Calculated properties

At the r2SCAN level, KCoIrS3 (space group P21/m) shows a hole mass (along [101]) of 3.4 m_e, a hole mass (along b) of 5.6 m_e and a hole mass (at 8° from [10−1]) of 15 m_e.
According to r2SCAN, triclinic Ge1 Mn1 O1 (space group P1) has a plasma frequency of 3.82 eV, a rms Fermi velocity of 5.44 ×10⁵ m/s, a resistivity times mean free path of 21.3 ×10⁻¹⁶ Ω m², a lowest plasma frequency of 0.92 eV, a highest plasma frequency of 5.32 eV and a resistivity times mean free path along best axis of 13.8 ×10⁻¹⁶ Ω m².
At the r2SCAN level, Ti5Ir3 (space group P63/mcm) shows a magnetic moment of 0.1 μB per atom.
According to r2SCAN+rVV10, tetragonal La4 Sr1 Te5 (space group I4/mmm) has a shear modulus of 24.8 GPa, a Young's modulus of 64.7 GPa, a Poisson ratio of 0.30, a density of 6.22 g/cm³, a hydrostatic bulk modulus of 55.2 GPa and a universal anisotropy index of 4.5.
At the r2SCAN level, hexagonal Pd2 Pt3 Sr1 (space group P6/mmm) shows a states at the Fermi level per eV per atom of its element (Sr 4d) of 0.11, a states at the Fermi level per eV per atom of its element (Pd 4d) of 0.53 and a states at the Fermi level per eV per atom of its element (Pt 5d) of 0.66.
According to r2SCAN, trigonal Br1 Cl1 H2 O2 Sr2 (space group P3m1) has a formation energy of -2.3 eV per atom.
At the r2SCAN+rVV10 level, C9H8N2O7S (space group P-1) shows an electron density of states mass of 3.0 m_e, an effective density of conduction states at 300 K of 1.3e+20 per cm³, a distance to the next conduction band of 0.40 eV, a hole mass of 9.8 m_e, a hole density of states mass of 9.3 m_e and an effective density of valence states at 300 K of 7.1e+20 per cm³.
According to r2SCAN, monoclinic Ir4 Sr3 Zn2 (space group C2/m) has a field gradient Vzz (Zn) of 10.6 ×10²¹ V/m², a field gradient's asymmetry (Zn) of 0.51, a quadrupole coupling size (Zn) of 31.3 MHz and a highest NQR line (Zn) of 8.97 MHz.
At the r2SCAN level, Mo3Al2C (space group P4132) shows a quadrupole coupling size (Al) of 2.81 MHz, a highest NQR line (Al) of 0.842 MHz, a field gradient Vzz (C) of -0.86 ×10²¹ V/m² and a field gradient's asymmetry (C) of 0.00.
According to r2SCAN, monoclinic Co1 Hf1 Sc1 Si2 (space group C2/m) has a magnetic moment of 0.1 μB per atom.
According to r2SCAN+rVV10 shifted to the HSE06 gap, triclinic C₁₈H₁₅Cl₂N₃O₂ (space group P1̄) has a refractive index at long wavelengths of 1.78, an electronic permittivity of 3.17, a refractive index at 589 nm of 1.83, a birefringence at long wavelengths of 0.138, a birefringence at 589 nm of 0.148 and a Abbe number of 20.
At the r2SCAN+rVV10 level, orthorhombic nitrous anhydride (space group P2₁2₁2₁) shows an electron mass (along b) of 10 m_e, an electron mass (along c) of 14 m_e and an electron mass (along a) of 17 m_e.
At the r2SCAN level, monoclinic ZnH₂C₄O₄ (space group C2/c) shows an elastic constant (C44) of 11.1 GPa, an elastic constant (C55) of 23.4 GPa, an elastic constant (C66) of 25.2 GPa, an elastic constant (C15) of -22.9 GPa, an elastic constant (C25) of 4.3 GPa and an elastic constant (C35) of -11.1 GPa.
At the r2SCAN+rVV10 level, C13H14BrNO2S2 (space group P-1) shows an electron density of states mass of 3.2 m_e, an effective density of conduction states at 300 K of 1.4e+20 per cm³, a distance to the next conduction band of 0.28 eV, a hole mass of 13 m_e, a hole density of states mass of 12 m_e and an effective density of valence states at 300 K of 1e+21 per cm³.
According to r2SCAN+rVV10, KPd2Se3 (space group R-3m) has an electron effective mass of 0.32 electron masses.
At the r2SCAN+U level, EuCuW2O8 (space group P-1) shows a magnetic moment of 0.5 μB per atom.